Calculated properties

r2SCAN gives cubic metallic silver (Fm-3m) (under uniaxial tension along [211], all other stress components relaxed) a stored elastic energy at 1% elongation of 0.4 meV/atom, a stored elastic energy at 2.5% elongation of 2.5 meV/atom, a stored elastic energy at 5% elongation of 9.8 meV/atom and a stored elastic energy at 7.5% elongation of 21.0 meV/atom. LAK on r2SCAN geometries gives an O atom (bonded to 2 Ga and 1 Zn; 3.98 Å from the defect) at an O vacancy (charge +2; the missing O was bonded to 2 Ga and 1 Zn; nearest metals Zn at 2.8 Å, Ga at 2.9 Å, Ga at 3.0 Å, Zn at 3.0 Å and Ga at 3.3 Å) in amorphous Ga-Zn oxide (Ga:Zn = 1:2) (remark: such values missed their lab check; a learned potential made the glass; includes a lasting rearrangement of the glass) an oxygen-17 quadrupolar coupling C_Q of 5.34 MHz. rev-vdW-DF2 gives the band of the umbrella of GeH3 bonded to Ge (one mode per cell) at the reacting site after the step Ge2H6(g) → Ge2H5* + H* (at the two atoms of one dimer (bare Si and bare Si)) on H/Si(001)-(2×1) (fully covered apart from the reacting sites) (slab model with a cell area of 2.4 nm²) (remark: not checked against measurements; the product may have lower forms) an IR intensity per cell with the field normal to the surface of 8.8 km/mol. PBEsol ΔSCF on r2SCAN geometries gives the vacancy-Li pair (V(O)–Li(Mg)) in cubic magnesium monoxide (Fm-3m) (charge -1, atom: Li with 5 O at 2.08 to 2.17 Å, part of the defect) (remark: such values missed their lab check, which had only other elements) a ΔEB(Li 1s) relative to Li_Mg (q = -1) of -0.30 eV. r2SCAN predicts that an O atom (bonded to 1 Ga and 2 Zn; 2.98 Å from the defect) at an O vacancy (charge 0; the missing O was bonded to 1 Ga and 3 Zn; nearest metals Zn at 1.4 Å, Zn at 1.8 Å, Zn at 1.9 Å, Ga at 3.0 Å and Zn at 3.4 Å) in amorphous GaZnO_x (Ga/Zn = 1/5) (remark: not checked against measurements; a learned potential made the glass; includes a lasting rearrangement of the glass; with the core hole its sign may differ) has an O 1s binding energy shift in the initial-state approximation, relative to the O mean in the pristine film of -0.47 eV and an initial-state O 1s core-level binding energy shift relative to the same atom in the defect-free structure of -0.08 eV. LC-ωPBE-D3(BJ)/SMD//B3LYP-D4 gives the SiF3-N(SiH3)2 + H3PO4 reaction in water (Si–N bond breaking, silicon nitride cluster model) (2 added explicit waters, c(etchant) = 1 mol/L, along the associative path) (remark: this method missed its lab check) a free energy of the fourth transition state (forming the Si–O bond) with respect to the isolated reactants at 25 °C of 35.5 kJ/mol, a relative Gibbs energy of intermediate 4 (adduct, 25 °C, separated reactants taken as zero) of -8.4 kJ/mol, a Gibbs free energy of TS5 (H transfer) relative to the separated reactants at 25 °C of -8.9 kJ/mol, a free energy of intermediate 5 (adduct) at 25 °C with respect to the separated reactants of -11.6 kJ/mol, a Gibbs energy of the sixth transition state relative to the separated reactants (Si-N breaks and H transfer, 25 °C) of 15.6 kJ/mol and a ΔG of the product complex vs. separated reactants (25 °C) of -22.2 kJ/mol. LC-ωPBE-D3(BJ)/SMD//B3LYP-D4 gives the aqueous cleavage of the Zr-O bond of Zr(OH)3-OZr(OH)3 (a cluster model of ZrO2) by acid hydrolysis with H3O⁺ (2 further explicit waters, etchant at 1 mol/L, hydrolysis) (remark: this method missed its lab check; the change with temperature is unreliable; the metal has fewer neighbors than in many solids, so may react far more easily than its film; the metal may hold too few waters; ωB97M-V's barriers on metals are below measured ones; forms with a further bridge, which can be much lower, were left out) a log10 of the Eyring rate constant per bond (s⁻¹) at 80 °C and 1 M etchant of 5.9 and a log10 of the Eyring rate constant per bond (s⁻¹) at 160 °C and 1 M etchant of 7.2. HISS predicts that a Zn-on-Al substitution (Zn(Al)) in alpha-aluminum(III) oxide (R-3c) (net spin moment: 2 μB for charge +1, 1 μB for charge 0) (remark: such values missed their lab check) has a classical (Franck-Condon) emission energy for radiative electron capture at charge +1 of 6.88 eV and an E_abs for hole photoemission to the valence band from q = +1 (vertical) of 2.57 eV.